Computed values

La2Ir4GaSi3 [P-4m2, tetragonal], neutral iridium vacancy defect (site 2 of 3), 30 atoms per supercell | mBEEF | DOS within ~0.4 eV of EF 0.553 states/eV per atom
Ag3Cu [P4/nmm, tetragonal], substitutional cadmium impurity at the silver site (site 3 of 3), 1 out of 24 | DFT-r2SCAN | DOS within ~0.4 eV of EF 0.282 states/eV per atom
Mg2HfZrRh4 [P4/mmm, tetragonal], substitutional tantalum impurity at the hafnium site, 1 out of 4 | DFT-r2SCAN | DOS within ~0.4 eV of EF 0.339 states/eV per atom
MoPt6Ni5 [Cmmm, orthorhombic], substitutional copper impurity at the platinum site (next to 2 Mo, 6 Ni and 4 Pt), 1 out of 18 | DFT-HSE06 (remark: doubtful: the cells may be in different spin or electronic states, so their differences needn't come from the stated change) | DOS within ~0.4 eV of EF 0.354 states/eV per atom | spin polarisation of the electronic states near the Fermi level -5.39 % | net spin magnetization integrated over the cell 17.44 μ_B | maximum site-projected spin moment 1.367 μ_B